Computed values

PBEsol run on MoReS2Se2, 2D sheet, in-plane εxx = εyy = +0.75% finished: density of states within about 0.2 eV of the Fermi level = 0.493 states/eV per atom, energy relative to the unstrained cell = 1.104 meV/atom, mean in-plane stress, positive in tension = 0.842 N/m
r²SCAN+rVV10 run on ReSSe (No. 187) finished: volume = 19.4 Å³ per atom
LDA run on Ta2Nb2MoRuN6 (P-6) finished: formation energy = -1.15 eV per atom
LDA run on YMoSe3 (No. 156), -1.5% uniaxial deformation along [11-20] finished: density of states within about 0.2 eV of the Fermi level = 0.866 states/eV per atom, largest spin moment on one atom = 0.000 μB